Calculated properties

## trigonal LaSc₂P₃ (P-3m1, No. 164)
r²SCAN results
Im ε_inter at ħω = 0.5 eV: 1.1
Im ε_inter at ħω = 0.75 eV: 4.4
Im ε_inter at ħω = 1 eV: 11
Im ε_inter at ħω = 1.25 eV: 14
Im ε_inter at ħω = 1.5 eV: 13
Im ε_inter at ħω = 2 eV: 11

## rhombohedral PdPtCuAg (R3m, No. 160)
r²SCAN results
Im ε_inter at ħω = 0.5 eV: 33
Im ε_inter at ħω = 0.75 eV: 30
Im ε_inter at ħω = 1 eV: 27
Im ε_inter at ħω = 1.25 eV: 24
Im ε_inter at ħω = 1.5 eV: 21
Im ε_inter at ħω = 2 eV: 17

## tetragonal SrMg₄In₁₅ (P4/mmm, No. 123)
r²SCAN results
Im ε_inter at ħω = 0.5 eV: 168
Im ε_inter at ħω = 0.75 eV: 148
Im ε_inter at ħω = 1 eV: 85
Im ε_inter at ħω = 1.25 eV: 50
Im ε_inter at ħω = 1.5 eV: 30
Im ε_inter at ħω = 2 eV: 14

## rhombohedral MgAu₄Zn₂Al (R-3m, No. 166)
r²SCAN results
Im ε_inter at ħω = 0.5 eV: 33
Im ε_inter at ħω = 0.75 eV: 24
Im ε_inter at ħω = 1 eV: 22
Im ε_inter at ħω = 1.25 eV: 23
Im ε_inter at ħω = 1.5 eV: 23
Im ε_inter at ħω = 2 eV: 23